CuSb2Xe2F16 (space group P2_1/c, #14) / r²SCAN+rVV10 / a-axis hole effective mass: 13 m₀
MnFe(PO4)2 (space group Pmn2_1, #31) / r²SCAN+U / a-axis hole effective mass: 0.59 m₀
Zr4O5N2 (space group P1, #1) / r²SCAN / hole effective mass mh* at 3° to the [110] axis: 0.56 m₀ / hole effective mass mh* at 9° from the (001) normal: 2.2 m₀ / hole effective mass mh* at 9° to the [1−10] axis: 2.9 m₀
La4Al2O9 (space group P2_1/c, #14) / r²SCAN / hole effective mass mh* at 17° to the [10−1] axis: 8.2 m₀ / hole effective mass mh* at 4° to the [101] axis: 9.6 m₀ / mh* (∥ b): 9.7 m₀
La2PdPtO6 (space group C2/m) / r²SCAN / effective mass of holes at 5° to the c-axis: 1.2 m₀ / mh* (∥ b): 2.0 m₀ / mh* (5° from a*): 2.3 m₀
Ag2HfF6 (space group C2/c, #15) / r²SCAN / hole effective mass mh* at 3° to the [101] axis: 4.7 m₀ / mh* (∥ b): 7.4 m₀
DyPN2 (space group Pmmn, #59) / r²SCAN / hole effective mass along the c axis: 0.33 m₀ / mh* (∥ b): 1.5 m₀ / a-axis hole effective mass: 1.6 m₀
CdPuF5 (space group C2/c, #15) / r²SCAN / hole effective mass along the c axis: 36 m₀
Cs3KH4 (space group Cmmm, #65) / r²SCAN+rVV10 / a-axis hole effective mass: 0.69 m₀ / hole effective mass along the c axis: 0.69 m₀ / mh* (∥ b): 1.3 m₀
Li2MgMnBr6 (space group R3) / r²SCAN+U / effective mass of holes in the a–b plane: 6.2 m₀ / hole effective mass along the c axis: 13 m₀
KLiWBr6 (space group P-31c) / r²SCAN+U+rVV10 / effective mass of holes in the a–b plane: 2.7 m₀ / hole effective mass along the c axis: 5.0 m₀
SrCaSi2P4 (space group I-4) / r²SCAN / effective mass of holes in the a–b plane: 0.68 m₀ / hole effective mass along the c axis: 0.30 m₀